Computed values

According to DFT (r2SCAN), tetragonal ordered LaCu2Sn1.5Ge0.5 in P-4m2 has an absorption cross section per unit volume of a small sphere in water from 400 to 700 nm of 16 μm²/μm³ and an absorption cross section per unit volume of a small sphere in water from 700 to 1350 nm of 7.0 μm²/μm³. According to DFT (r2SCAN), monoclinic Ca2Zn2Ga in C2/m has an elastic constant C46 of 4.0 GPa. At the DFT (r2SCAN) level, Ti3Sb in Pmmn shows a free-carrier plasma frequency of 2.14 eV, an rms electron group velocity at E_F of 2.01 ×10⁵ m/s, a ρ_0 × λ of 23.6 ×10⁻¹⁶ Ω m², a minimum plasma frequency of 1.09 eV, a largest principal plasma frequency of 2.67 eV and a ρ_0λ along the best axis of 15.6 ×10⁻¹⁶ Ω m². At the r2SCAN+rVV10 shifted to the HSE06 gap level, triclinic C15H15Br2NO4 in P-1 shows a refractive index in the long-wavelength limit of 1.74, an ion-clamped dielectric constant of 3.04, a n(589 nm) of 1.79, a long-wavelength birefringence of 0.364, a Δn at 589 nm of 0.419 and a ν_d of 20.